Calculated properties

Crystal  Symmetry  Case  Theory  Remark  Result  experiment
hexagonal La3PdGa3Ge2  #189  -  PBEsol  -  density of states N(E) averaged over approximately EF ± 0.4 eV 0.444 states/eV per atom; VRH shear modulus G 37.26 GPa; Young's modulus (Voigt–Reuss–Hill average) 96.35 GPa; elastic constant C11 102.1 GPa; elastic constant C12 61.41 GPa; elastic constant C13 57.16 GPa  -
Hf2CSi  P63/mmc  neutral Hf vacancy, 32-atom cell  optB88-vdW  -  density of states N(E) averaged over approximately EF ± 0.4 eV 0.303 states/eV per atom  -
tetragonal AgAlSiS4  #82  nickel dopant on an aluminum site, 1 in 5  LDA  -  total spin moment ms of the cell 3 μB; highest spin magnetic moment among all atomic sites 1.272 μB  -
monoclinic Ca2LaTaO6(0 1 0)  #12  11.7 Å film  HISS  -  calculated lowest direct bandgap 4.764 eV  -
tetragonal LaScZn2(1 1 0)  #123  7.3 Å film  HSE06  -  E_vac − EF 3.37 eV  -
RbLiCl2  P4/nmm  (100) surface, 7.1 Å film  PBEsol  -  conduction band minimum below the vacuum level 1.51 eV  -
cubic TiRuRhAl  #216  zinc dopant on an aluminum site, 1 in 8  r²SCAN+SOC  -  ΔE_sub 1.54 eV  -
orthorhombic Zn2Cl3Br  #25  antimony dopant on a zinc site (next to 2 Br and 2 Cl), 1 in 8  rVV10  -  total spin moment ms of the cell 1 μB; highest spin magnetic moment among all atomic sites 0.392 μB  -
orthorhombic Pt3Sb2(1 1 0)  #72  11.1 Å film  HSE03  doubtful: it includes the strain energy of another functional's geometry  surface energy 1.40 J m⁻²  -
In3Al3P2As4  C222  neutral Al vacancy (next to 4 As), 24-atom cell  TM  -  calculated maximum gap around the Fermi energy 1.052 eV; calculated electronic gap between occupied and empty levels 0.000 eV  -
rhombohedral Sr3YRhO6  #167  europium dopant on an yttrium site, 1 in 4  r2SCAN  -  calculated maximum gap around the Fermi energy 1.979 eV; calculated electronic gap between occupied and empty levels 0.538 eV  -
pyrochlore gadolinium zirconate  -  -  HSE06  -  calculated maximum gap around the Fermi energy 4.648 eV; calculated electronic gap between occupied and empty levels 4.648 eV; highest spin magnetic moment among all atomic sites 6.934 μB  -
orthorhombic Hg6Zn5CdSe4Te8  #42  -  PBEsol  -  excess enthalpy over a mechanical mixture of Pmm2 Hg3Zn3Se2Te4 and Pmm2 Hg3Cd3Se2Te4 2.277 meV per atom  -
Pb3Bi2S6  P-1  neutral S vacancy (site 7 of 7), 44-atom cell, from the pure elements  r²SCAN+rVV10+SOC  doubtful: it includes the strain energy of another functional's geometry  formation energy E_f 1.88 eV  -
Ni6Zn2N  -  film, in (111) orientation,, about 12 Å thick (on the ordered crystal's own axes), with Cu for the outermost Ni  r2SCAN  -  density of states N(E) averaged over approximately EF ± 0.2 eV 0.551 states/eV per atom  -
CaRuGa2  R-3m  neutral Ru vacancy, 32-atom cell  r²SCAN+rVV10  -  density of states N(E) averaged over approximately EF ± 0.4 eV 0.455 states/eV per atom  -
Pt2PdNi5  R3m  Ag substituting for Ni (site 1 of 5), 20% Ag  MS1  -  density of states N(E) averaged over approximately EF ± 0.4 eV 0.572 states/eV per atom; spin polarization around the Fermi energy -36.99 %; total spin moment ms of the cell 4.064 μB; highest spin magnetic moment among all atomic sites 1.067 μB  -
monoclinic Na2UO3  #12  -  r2SCAN  -  highest spin magnetic moment among all atomic sites 1.646 μB  -
trigonal W2Mo3AlN6  #156  neutral vacant tungsten site (site 2 of 2), 48-atom cell, from the pure elements  r²SCAN-L  doubtful: it includes the strain energy of another functional's geometry  formation energy E_f 1.37 eV  -
tetragonal Y2RhPd  #123  neutral vacant yttrium site, 32-atom cell, from the pure elements  r2SCAN  doubtful  formation energy E_f 2.71 eV  -
Ca3Mg2Zn2  -  film, in (100) orientation,, about 11 Å thick (on the ordered crystal's own axes), with Al for the outermost Mg  HSE06  -  density of states N(E) averaged over approximately EF ± 0.2 eV 0.590 states/eV per atom  -
tetragonal ZrCo2BSi  #107  carbon dopant on a boron site, 1 in 5  PBEsol  doubtful: the average over energy may be far from the value at the Fermi level itself, and can even change the other way  density of states N(E) averaged over approximately EF ± 0.4 eV 0.544 states/eV per atom  -
cubic MgYPdAg  #216  -  MACE-MPA-0 (machine-learned potential)  -  K0 68 GPa  -
orthorhombic iron disilicide (FeSi2)  #64  -  GW (G₀W₀@PBEsol)  -  calculated maximum gap around the Fermi energy 1.011 eV; calculated electronic gap between occupied and empty levels 1.011 eV  band gap 0.86 eV (β, quasidirect)
monoclinic Zr3TiCo2Ni2Ge4  #6  -  r²SCAN+rVV10  -  density of states N(E) averaged over approximately EF ± 0.4 eV 0.630 states/eV per atom; excess enthalpy over a mechanical mixture of Pmc21 Zr2CoNiGe2 and Pmc21 Ti2CoNiGe2 6.934 meV per atom  -
tetragonal HfWO4(1 0 0)  #129  3.5 Å film  LDA  -  surface energy 1.37 J m⁻²  -
orthorhombic Pd5NiGeSi2(0 1 0)  #38  11.3 Å film  HSE03  -  density of states N(E) averaged over approximately EF ± 0.2 eV 0.209 states/eV per atom  -
SrTa3O6  R3m  W substituting for Ta, 1 in 15  optB88-vdW  -  density of states N(E) averaged over approximately EF ± 0.4 eV 0.396 states/eV per atom  -
tetragonal Ti3Mo2Al  #123  neutral interstitial nitrogen, 24-atom cell  LDA  -  density of states N(E) averaged over approximately EF ± 0.4 eV 0.933 states/eV per atom  -
Rh2NiAl  Fm-3m  (110) surface, 6.2 Å film  r2SCAN  -  E_vac − EF 4.83 eV  -
SrGa2Si2  P-3m1  (11-20) surface, 6.3 Å film  r2SCAN  -  surface energy 0.75 J m⁻²  -
cubic Co8N(1 1 1)  #225  4.1 Å film  PBEsol+DMFT  -  maximum dynamically screened moment of a d shell in the paramagnetic state 1.419 μB; highest instantaneous on-site magnetic moment of the d electrons 1.826 μB; ratio of the quasiparticle effective mass to the band mass 2.967  -